Compound, System, Functional, Remark, Thermochemical threshold energy at 0 K [eV]
the gas-phase dissociative electron attachment e⁻ + S(OiPr)2 → S(OiPr)⁻ + OiPr, -, B2GP-PLYP-D3(BJ)//ωB97X-D3(BJ), not checked against measurements, 1.16
gas-phase dissociative ionization e⁻ + GaMe3(py) → GaMe2(py) + CH3⁺ + 2 e⁻, py: pyridine, ωB97M-V//ωB97X-D3(BJ), not checked against measurements, 12.83
gas-phase dissociative electron attachment e⁻ + Te(NH2)(NEt2) → Te(NEt2) + NH2⁻, -, r2SCAN-D4//ωB97X-D3(BJ), not checked against measurements, 1.44
the gas-phase ion-pair formation e⁻ + IrCp(N2) → IrCp⁻ + N2⁺ + e⁻, -, CCSD(T)//ωB97X-D3(BJ), not checked against measurements, 15.75
the gas-phase dissociative electron attachment e⁻ + NbCl4(OiPr) → NbCl4⁻ + OiPr, -, B2GP-PLYP-D3(BJ)//ωB97X-D3(BJ), not checked against measurements, 1.16
gas-phase dissociative ionization e⁻ + NbCl5(OMe2) → NbCl5 + Me2O⁺ + 2 e⁻, -, B2GP-PLYP-D3(BJ)//ωB97X-D3(BJ), not checked against measurements, 10.66
gas-phase dissociative ionization e⁻ + RhCp(vtms) → RhCp⁺ + SiMe3(vinyl) + 2 e⁻, vtms: vinyltrimethylsilane, PBE0-D3(BJ)//ωB97X-D3(BJ), not checked against measurements, 8.84
the gas-phase dissociative ionization e⁻ + GeH3(hmds) → GeH2(hmds)⁺ + H + 2 e⁻, hmds: bis(trimethylsilyl)amido, ωB97M-V//ωB97X-D3(BJ), not checked against measurements, 9.67
dissociative electron attachment to gas-phase Pd(CO)3 producing Pd(CO)2⁻ and CO, -, CCSD(T)//ωB97X-D3(BJ), not checked against measurements, 0.21
the gas-phase ion-pair formation e⁻ + Pd(NH2)(hfac) → Pd(NH2)⁺ + hfac⁻ + e⁻, hfac: hexafluoroacetylacetonato, B2GP-PLYP-D3(BJ)//ωB97X-D3(BJ), not checked against measurements, 7.08
gas-phase dissociative ionization e⁻ + Ru(NH2)(hfac)(CO)2 → Ru(NH2)(hfac)(CO)⁺ + CO + 2 e⁻, hfac: hexafluoroacetylacetonato, PBE0-D3(BJ)//ωB97X-D3(BJ), not checked against measurements, 9.64
the gas-phase dissociative ionization e⁻ + SiCl4(NHMe2) → SiCl4⁺ + HNMe2 + 2 e⁻, -, CCSD(T)//ωB97X-D3(BJ), not checked against measurements, 11.72
gas-phase Mn(NH2)(CO)2⁺ production via e⁻ + Mn(NH2)(CO)3 → Mn(NH2)(CO)2⁺ + CO + 2e⁻, -, CCSD(T)//ωB97X-D3(BJ), not checked against measurements; a large triples correction, 7.85
gas-phase ion-pair formation e⁻ + GeMe3(NMe2) → GeMe3⁻ + NMe2⁺ (rearranged) + e⁻, -, r2SCAN-D4//ωB97X-D3(BJ), not checked against measurements, 7.80
the gas-phase dissociative electron attachment e⁻ + CHF2CF2CHF2 → CHF2CF2CF2 + H⁻, "parent molecule: 1,1,2,2,3,3-hexafluoropropane", CCSD(T)//ωB97X-D3(BJ), not checked against measurements, 3.67
the gas-phase dissociative ionization e⁻ + Co(NH2)(iPr-amd) → Co(NH2)⁺ + iPr-amd + 2 e⁻, "iPr-amd: N,N'-diisopropylacetamidinato", PBE0-D3(BJ)//ωB97X-D3(BJ), not checked against measurements, 11.12